Computed values

Within hybrid DFT (HSE06), a neutral vacancy on the vanadium sublattice (v_V) in VTa₄NbC₆ (space group #164) (48-atom supercell) is found to have a D(E) averaged from about 0.4 eV below to about 0.4 eV above E_F of 0.284 states/eV per atom.